Calculated properties

## oxidation of the Ge–H bond in the Ge cluster model Ge(GeH3)(OH)2-H by H2O2 in aqueous solution, stepwise oxidative pathway, 1 M etchant, 3 added explicit waters
LC-ωPBE-D3(BJ)/SMD//B3LYP-D4 results
remark: this method missed its lab check; the change with temperature is unreliable; ωB97M-V's barriers for Ge and SiGe are far above those from measured etch rates
lg(k/s⁻¹) per bond from Eyring theory at 80 °C and c(etchant) = 1 mol/L: -13.6

## aqueous cleavage of the Si-Si bond of SiF-Si across the dimer of a nine-atom cage cut from Si(100) and capped with H (a cluster model of silicon) by water, pure water, 3 explicit water molecules added, via the associative pathway
r2SCAN-D4/SMD//B3LYP-D4 results
remark: this method missed its lab check; the change with temperature is unreliable
log10 of the Eyring rate constant per bond (s⁻¹) in pure water at 80 °C: 1.8
log10 of the Eyring rate constant per bond (s⁻¹) in pure water at 160 °C: 2.2

## Ge–Si bond oxidation in GeH2F-SiH3 (SiGe model cluster) by aqueous HO2⁻, stepwise oxidative pathway, 1 M etchant, 3 added explicit waters
ωB97M-V/C-PCM//B3LYP-D4 results
remark: this method missed its lab check; the change with temperature is unreliable; counts from a minimum that may not be reached; ωB97M-V's barriers for Ge and SiGe are far above those from measured etch rates
lg(k/s⁻¹) per bond from Eyring theory at 80 °C and c(etchant) = 1 mol/L: 7.4

## neutral Si–Ge bond hydrolysis in SiF3–Ge(GeH3)3 (SiGe cluster model) in water, pure water, 3 explicit water molecules added, via the associative pathway
LC-ωPBE-D3(BJ)/SMD//B3LYP-D4 results
remark: this method missed its lab check; the change with temperature is unreliable; ωB97M-V's barriers for Ge and SiGe are far above those from measured etch rates
log10 of the Eyring rate constant per bond (s⁻¹) in pure water at 80 °C: -2.9
log10 of the Eyring rate constant per bond (s⁻¹) in pure water at 160 °C: -1.6

## H2SO4-induced splitting of Ga(OH)2(H2O)-NHGa(OH)2(H2O) (GaN model cluster) at its Ga–N bond under aqueous conditions, explicit solvation by 3 extra waters, 1 molar etchant in preassociated form, bond from metal to entering group formed first
ωB97M-V/C-PCM//B3LYP-D4 results
remark: this method missed its lab check; the change with temperature is unreliable; the metal has fewer neighbors than in many solids, so may react far more easily than its film; the metal may hold too few waters; ωB97M-V's barriers on metals are below measured ones; forms with a further bridge, which can be much lower, were left out
log₁₀(k_TST/s⁻¹) per bond (80 °C, [preassociated etchant] = 1 M): 1.3
log₁₀(k_TST/s⁻¹) per bond (160 °C, [preassociated etchant] = 1 M): 3.6

## hydrolysis of the Si–O bond of Si(CH3)2F-OSiH3 (a low-k organosilicate cluster model) in aqueous solution, pure water, 3 explicit water molecules added, via the associative pathway
LC-ωPBE-D3(BJ)/SMD//B3LYP-D4 results
remark: this method missed its lab check; the change with temperature is unreliable
log10 of the Eyring rate constant per bond (s⁻¹) in pure water at 80 °C: -2.4
log10 of the Eyring rate constant per bond (s⁻¹) in pure water at 160 °C: -1.1

## the aqueous cleavage of the Si-O bond of SiF3-OTi(OH)3 (a cluster model of a silicate of Ti) by acid hydrolysis with H3O⁺, 3 further explicit waters, etchant at 1 mol/L, associative path
LC-ωPBE-D3(BJ)/SMD//B3LYP-D4 results
remark: this method missed its lab check; the change with temperature is unreliable; the metal has fewer neighbors than in many solids, so may react far more easily than its film; the metal may hold too few waters; forms with a further bridge, which can be much lower, were left out
lg(k/s⁻¹) per bond from Eyring theory at 80 °C and c(etchant) = 1 mol/L: 5.7
lg(k/s⁻¹) per bond from Eyring theory at 160 °C and c(etchant) = 1 mol/L: 5.1

## the aqueous cleavage of the Si-O bond of Si(OH)2-O in the ring Si(OH)2O(SiH2O) (a cluster model of strained SiO2) by water (helped by NH3), 3 further explicit waters, etchant at 1 mol/L, associative path
LC-ωPBE-D3(BJ)/SMD//B3LYP-D4 results
remark: this method missed its lab check; the change with temperature is unreliable
lg(k/s⁻¹) per bond from Eyring theory at 80 °C and c(etchant) = 1 mol/L: 7.4

## breaking of the Ge-O bond of GeH3-OH by acid hydrolysis with H3O⁺ as the aqueous etchant, with 3 extra explicit water molecules and 1 M etchant, via an associative route
DLPNO-CCSD(T)/CBS//B3LYP-D4 plus ωB97M-V/SMD solvation results
remark: this method missed its lab check; the change with temperature is unreliable
lg(k/s⁻¹) per bond from Eyring theory at 80 °C and c(etchant) = 1 mol/L: 5.8
lg(k/s⁻¹) per bond from Eyring theory at 160 °C and c(etchant) = 1 mol/L: 5.7

## aqueous-phase attack of the H2PO4⁻ ion that cleaves the Si–N bond of Si(NH2)F2-N(SiH3)2 (a cluster representing silicon nitride), with 3 extra explicit water molecules and 1 M etchant, via an associative route
ωB97M-V/C-PCM//B3LYP-D4 results
remark: this method missed its lab check; the change with temperature is unreliable; rough, as its top isn't a saddle; ωB97M-V's Si-N barriers are far below those from measured etch rates
lg(k/s⁻¹) per bond from Eyring theory at 80 °C and c(etchant) = 1 mol/L: 6.8
lg(k/s⁻¹) per bond from Eyring theory at 160 °C and c(etchant) = 1 mol/L: 6.1

## aqueous oxidation of the Si-Si bond of SiH(OSiH3)2-SiH3 (a cluster model of silicon's native oxide) by H2O2 with F⁻, 1 mol dm⁻³ preassociated etchant, 3 further water molecules treated explicitly, oxidation in more than one elementary step
r2SCAN-D4/SMD//B3LYP-D4 results
remark: this method missed its lab check; the change with temperature is unreliable
log₁₀(k_TST/s⁻¹) per bond (80 °C, [preassociated etchant] = 1 M): 5.3

## the aqueous cleavage of the P-O bond of PO(OH)2-OSi(OH)3 (a cluster model of phosphosilicate glass) by HF, 3 further explicit waters, etchant at 1 mol/L, associative path
PBE0-D3(BJ)/SMD//B3LYP-D4 results
remark: this method missed its lab check
lg(k/s⁻¹) per bond from Eyring theory at 25 °C and c(etchant) = 1 mol/L: -8.6

## Si–Si bond cleavage in the SiGe cluster model Si(OH)3-Si(SiH3)2GeH3 by F⁻ in aqueous solution, with 3 extra explicit water molecules and 1 M etchant, via an associative route
r2SCAN-D4/SMD//B3LYP-D4 results
remark: this method missed its lab check; the change with temperature is unreliable
lg(k/s⁻¹) per bond from Eyring theory at 80 °C and c(etchant) = 1 mol/L: 5.6

## the aqueous oxidation of the Si-Si bond of Si(SiH3)3-SiH3 (a cluster model of silicon) by H2O2 with F⁻, 3 further explicit waters, etchant at 1 mol/L, its parts already together, multistep oxidation
PBE0-D3(BJ)/SMD//B3LYP-D4 results
remark: this method missed its lab check; the change with temperature is unreliable
log₁₀(k_TST/s⁻¹) per bond (80 °C, [preassociated etchant] = 1 M): -1.4

## Si–Si scission by aqueous HF/H3O⁺ in SiHF2-SiH3 (Si cluster model), 1 M pre-complexed etchant, +3 explicit H2O, associative route
DLPNO-CCSD(T)/CBS//B3LYP-D4 plus ωB97M-V/SMD solvation results
remark: this method missed its lab check; the change with temperature is unreliable
log₁₀(k_TST/s⁻¹) per bond (80 °C, [preassociated etchant] = 1 M): -6.2

## hydrolytic cleavage of the germanium–selenium bond of the GeSe model compound GeH2(OH)-SeGeH3 by H3O⁺ in aqueous acid, with 3 extra explicit water molecules and 1 M etchant, via an associative route
r2SCAN-D4/SMD//B3LYP-D4 results
remark: this method missed its lab check; the change with temperature is unreliable; probably too high, as the hydronium must stay beside the bond
lg(k/s⁻¹) per bond from Eyring theory at 80 °C and c(etchant) = 1 mol/L: -3.5
lg(k/s⁻¹) per bond from Eyring theory at 160 °C and c(etchant) = 1 mol/L: -2.3